Calculated properties

- SiC (space group Iba2): SCAN (remark: doubtful: it includes the strain energy of another functional's geometry) enthalpy of mixing ΔH_mix with respect to pure Ia-3 silicon and Ia-3 carbon -34.96 meV atom⁻¹